compound  space group  case  theory  remark  result
thenardite (Na2SO4)  Fddd  (001) surface, 9.4 Å film  HSE06@PBE  -  theoretical minimum direct band gap 6.410 eV
Ni2Ag3  C2/m  (100) surface, 7.6 Å film  revPBE  -  WF 4.3 eV
B2NP  R3m, rhombohedral  (11-20) surface, film 5.8 angstroms in thickness  DFT-PBE  doubtful: it includes the strain energy of another functional's geometry  surface energy 0.0 J/m²
Fe2BaS4  I4/m, tetragonal  (100) surface, film 10.9 angstroms in thickness  r2SCAN+rVV10  doubtful  WF 4.6 eV
YIrAl  Imma  Zn substituting for Al, 25% Zn  WC  -  D(E) averaged from about 0.4 eV below to about 0.4 eV above EF 0.613 states/eV per atom
TaNb3N4Br4  P3m1  -  DFT (LDA)  -  formation energy per atom -1.0 eV/atom
ScGaO3  R3c  Si substituting for Ga, 1 in 8  DFT-PBE  -  lattice constant a 5.227 Å; unit cell dimension c 14.06 Å; average nearest-neighbor distance at the 6-coordinate dopant site 1.854 Å; volumetric strain based on volume per atom 0.632 %
NiAgSrAs2  I-4m2, tetragonal  (100) surface, film 6.4 angstroms in thickness  DFT (r2SCAN)  doubtful: it includes the strain energy of another functional's geometry  surface energy 0.8 J/m²
Ga2Zr3  P4/mbm, tetragonal  (100) surface, film 10.9 angstroms in thickness  DFT-PBEsol  -  nearest-neighbor distance averaged over all atoms 2.711 Å; extent of the slab's atomic coordinates along the surface normal 9.505 Å; minimum atomic pair distance r_min 2.578 Å
Ru3Mo  Fm-3m, cubic  -  DFT (LDA)  -  D(E) averaged from about 0.4 eV below to about 0.4 eV above EF 1.894 states/eV per atom; largest single-site spin moment (m_max) 0.000 μ_B
gamma-CuTi  -  (100) surface, film 9.4 angstroms in thickness  DFT-PBE  -  WF 3.6 eV
GaAl4Sb5  R3m  -  DFT-PBEsol  -  lowest ω_opt(Γ) (< 0 if imaginary) 34.16 1/cm
Nb2SrBaO6  Fm-3m, cubic  Y_Sr center, sublattice concentration 1/4  PET-OMat-S (machine-learned potential)  -  substitutional energy 1.2 eV
SnZrSr2O6  I4/m, tetragonal  K_Sr center, sublattice concentration 1/6  DFT-PBE  doubtful: the moment doesn't fit the electron count, so bands are partly filled on this k-mesh  theoretical largest gap near EF 3.829 eV; theoretical electronic gap between occupied and empty levels 0.000 eV
TiSi2O6  C222, orthorhombic  Si_Ti (q = 0) center, 36-atom simulation cell, with respect to the elemental phases  DFT (r2SCAN)  -  E_f 0.9 eV
orthorhombic silicon disulfide  Ibam, orthorhombic  -  PBE+D3(BJ)  -  theoretical largest gap near EF 2.621 eV; theoretical electronic gap between occupied and empty levels 2.621 eV